Computed values

crystal  space group  theory  birefringence δ  RI
Ca4FeO5  #12  PBEsol+U, of the electrons alone, at long wavelengths  0.007  2.038